Calculated properties

[r2SCAN] ScZr2In (space group Cmcm): electric field gradient Vzz at Sc = -0.37 ×10²¹ V/m², asymmetry parameter η of the Sc EFG tensor = 0.09, magnitude of CQ(Sc) = 1.99 MHz, highest Sc NQR frequency = 0.426 MHz, electric field gradient Vzz at Zr = 2.05 ×10²¹ V/m², asymmetry parameter η of the Zr EFG tensor = 0.41
[r2SCAN+U] MgZn2Cr3O8 (space group R-3m): electric field gradient Vzz at Mg = -0.32 ×10²¹ V/m², asymmetry parameter η of the Mg EFG tensor = 0.00, magnitude of CQ(Mg) = 1.55 MHz, highest Mg NQR frequency = 0.464 MHz, electric field gradient Vzz at Zn = 0.68 ×10²¹ V/m², asymmetry parameter η of the Zn EFG tensor = 0.00
[r2SCAN] Y6C2O3N (space group C2/m): electric field gradient Vzz at C = 0.36 ×10²¹ V/m², asymmetry parameter η of the C EFG tensor = 0.01, electric field gradient Vzz at N = 0.98 ×10²¹ V/m², asymmetry parameter η of the N EFG tensor = 0.02, magnitude of CQ(N) = 0.486 MHz, highest N NQR frequency = 0.367 MHz
[r2SCAN] Sr3Zn3Bi (space group P63/m): electric field gradient Vzz at Sr = 7.39 ×10²¹ V/m², asymmetry parameter η of the Sr EFG tensor = 0.54, magnitude of CQ(Sr) = 54.5 MHz, highest Sr NQR frequency = 8.86 MHz, electric field gradient Vzz at Bi = -43.2 ×10²¹ V/m², asymmetry parameter η of the Bi EFG tensor = 0.00